Task: estimate the DFT-PBEsol result for orthorhombic Fe2Pd4CuPt [Cmmm, orthorhombic].
Answer: E_form -0.09 eV atom⁻¹

Task: estimate the HLE17 result for 1T-hafnium diselenide.
Answer: computed electronic band gap 0.86 eV
Experiment gives it a band gap of 1.13 eV (n-type).

Task: estimate the hybrid DFT (HSE06) result for cubic Ag3Cu [Pm-3m, cubic].
Answer: computed electronic band gap 0.00 eV

Q: What does DFT-PBEsol give for rhombohedral GaB3As4 [R3m, rhombohedral] (pressurized to 10 GPa)?
A: The V/N is 14.4 Å³ per atom.